DFT results

| Formula | Symmetry | System | Method | Remark | Formation energy from the elements [eV/atom] | expt. |
|---|---|---|---|---|---|---|
| monoclinic Na2NiGeO4 | Pc | - | PBE+U | - | -1.9 | - |
| tetragonal Zr3TiO8 | P4/mmm | - | r²SCAN | - | -3.5 | - |
| V2Se5 | I4/mmm | - | revPBE | doubtful: it includes the strain energy of another functional's geometry | -0.2 | - |
| δ-Ni2Al3 | - | - | PBE | - | -0.6 | formation enthalpy -67.5 kcal/mol (298 K) |
| L12 Fe3Ge | - | - | LDA | - | -0.1 | - |
| tetragonal CsKAgGaCl6 | P42/mmc | - | PBEsol | - | -1.4 | - |
| trigonal GaAlNAs | P3m1 | - | PBE | - | -0.2 | - |
| MgZn4CuO6 | P3m1 | - | PBE | - | -1.4 | - |
| hexagonal ScTi6Ta | P-6m2 | - | PBE | - | 0.1 | - |
| orthorhombic Mo5B6 | Cmmm | - | r²SCAN | - | -0.5 | - |
| WReS4 | - | sheet | PBE | - | -0.5 | - |
| GeSi7 | Amm2 | - | r²SCAN | - | 0.0 | - |